First-principles data

Calculations on the (10-10) surface plane of cadmoselite (CdSe) (18.6 Å film) with PBEsol+D3(BJ) yield an electron affinity of 4.76 eV. When CdSe (hexagonal, P63mc) is measured, the electron affinity is 4.95 eV. With optB88-vdW, we obtain for the zinc-blende SnGe(110) surface (11.0 Å film, hydrogen-capped) an electron affinity of 4.37 eV.